DFT results

1. Cu2In2TeS3 in C2: r²SCAN mass density 5.18 g/cm3, E_compound − E_competing phases 29 meV atom⁻¹, energy of cohesion 3.51 eV/atom
2. MgZnTeSe in R3m: r²SCAN mass density 4.45 g/cm3, E_compound − E_competing phases 27 meV atom⁻¹, energy of cohesion 2.99 eV/atom
3. Gd4O4Se3 in Amm2, No. 38: r²SCAN mass density 7.52 g/cm3, E_compound − E_competing phases -8 meV atom⁻¹, energy of cohesion 6.23 eV/atom; vs lab value: Gd4O4Se3 (phase not stated): density 7.35 g/cm³ (directly measured density)
4. HoFe2Ge2 in I4/mmm, No. 139: r2SCAN+rVV10 mass density 8.60 g/cm3, E_compound − E_competing phases -26 meV atom⁻¹, total density of states (TDOS) at E_F 0.31 per eV per atom